Simulation summary

Mn2PtGe in P4/mmm, under uniaxial strain of -2.4% in the [100] direction by HSE06 => calculated band gap Eg 0.00 eV